| Formula | Space group | Method | Remark | Total magnetic moment per atom [μB per atom] |
|---|---|---|---|---|
| LiLa4Ni | F-43m, No. 216 | DFT (r2SCAN) | - | 0.03 |
| Pd2Nb5Mo2N6 | R3m, No. 160 | r2SCAN+rVV10 | - | 0.00 |
| Ni3Pt5 | P-1, No. 2 | DFT (r2SCAN) | the magnetic order is undecided | 0.00 |
| Sr2HfO4 | Pbam | hybrid DFT (HSE06) | - | 0.00 |
| LiSbS2 | R-3, No. 148 | hybrid DFT (HSE06) | - | 0.00 |
| CsTcO4 | Pnma | r2SCAN+rVV10 | - | 0.00 |
| Sb4Te | R-3m | r2SCAN+D4 | - | 0.00 |
| TiFePt2 | Pmmn, No. 59 | DFT (r2SCAN) | - | 0.73 |